{"compound": "tantalum diselenide", "system": "2D sheet, +1% in-plane uniaxial strain perpendicular to the shortest lattice vector", "method": "GGA-PBE", "vacuum work function [eV]": 5.42}
{"compound": "GaCuSeTe", "system": "2D sheet", "method": "HSE06 hybrid DFT", "remark": "doubtful: this k-mesh is coarse for a metal", "vacuum work function [eV]": 5.43}
{"compound": "ZrSeTe", "system": "2D sheet, fixed MoSeTe cell", "method": "HSE06 hybrid DFT", "remark": "doubtful: this k-mesh is coarse for a metal", "vacuum work function [eV]": 4.64}
{"compound": "NbTe2", "system": "sheet, on the lattice of VTe2", "method": "PW91", "vacuum work function [eV]": 4.65}
{"compound": "MoW2Ta2S10", "system": "2D sheet", "method": "r2SCAN meta-GGA", "vacuum work function [eV]": 5.91}
{"compound": "HfWSe4", "system": "2D sheet", "method": "rSCAN", "vacuum work function [eV]": 5.80}
{"compound": "WTaS2Se2", "system": "2D sheet", "method": "GGA-PBEsol", "remark": "doubtful", "vacuum work function [eV]": 5.75}
{"compound": "NbS2", "system": "sheet", "method": "r2SCAN meta-GGA", "vacuum work function [eV]": 6.21}
{"compound": "MoTiHfS6", "system": "2D sheet", "method": "r2SCAN meta-GGA", "remark": "doubtful", "vacuum work function [eV]": 5.79}
{"compound": "PtHfSe10", "system": "2D sheet", "method": "GGA-PBE", "remark": "doubtful", "vacuum work function [eV]": 5.33}
{"compound": "TiWZr2Se8", "system": "2D sheet", "method": "r2SCAN meta-GGA", "vacuum work function [eV]": 5.16}
{"compound": "In2SSeTe", "system": "2D sheet", "method": "PBE+SOC", "remark": "doubtful", "vacuum work function [eV]": 5.65}
{"compound": "molybdenum ditelluride", "system": "2D sheet", "method": "DFT-LDA", "vacuum work function [eV]": 4.69}
{"compound": "Sn2NbSSe5", "system": "2D sheet", "method": "rev-vdW-DF2", "remark": "doubtful", "vacuum work function [eV]": 5.62}
{"compound": "Co2AsI", "system": "2D sheet", "method": "PW91", "remark": "doubtful", "vacuum work function [eV]": 4.23}
{"compound": "Sn4Se3STe4", "system": "2D sheet", "method": "r2SCAN+D3(BJ)", "remark": "doubtful", "vacuum work function [eV]": 5.63}
{"compound": "Pt3Se4Te2", "system": "2D sheet, in-plane ε_xx = ε_yy = +2%", "method": "GGA-PBEsol", "vacuum work function [eV]": 4.87}
{"compound": "TiSTe", "system": "2D sheet, +1% uniaxial strain along the shortest lattice vector", "method": "r2SCAN meta-GGA", "remark": "doubtful", "vacuum work function [eV]": 5.04}
{"compound": "niobium diselenide", "system": "2D sheet", "method": "r2SCAN meta-GGA", "vacuum work function [eV]": 5.04}
{"compound": "TiSe2", "system": "sheet", "method": "DFT-LDA", "vacuum work function [eV]": 5.63}
{"compound": "PbGeSe2Te", "system": "2D sheet", "method": "DFT-LDA", "remark": "doubtful", "vacuum work function [eV]": 5.93}
{"compound": "Bi2NiTe4", "system": "2D sheet", "method": "HSE06 hybrid DFT", "remark": "doubtful: this k-mesh is coarse for a metal", "vacuum work function [eV]": 4.48}
{"compound": "tantalum disulfide", "system": "2D sheet", "method": "DFT-LDA", "vacuum work function [eV]": 6.07}
{"compound": "cupric oxide", "system": "2D sheet", "method": "HSE06 hybrid DFT", "remark": "doubtful: this k-mesh is coarse for a metal", "vacuum work function [eV]": 4.91}